Calculated properties

| Compound | Space group | System | Theory | Remark | Q_Bader(Pd), q = +1 [e] | Q_Bader(Pd), q = 0 [e] |
|---|---|---|---|---|---|---|
| monoclinic ordered Sc₀.₁₂₅Al₀.₈₇₅N | Cm | Pd on the Al site (Pd_Al), ordered alloy, Wyckoff position 2a, coordinated by 4 N at an average distance of 1.91 Å | r2SCAN meta-GGA | this charge state isn't settled | 0.88 | 0.71 |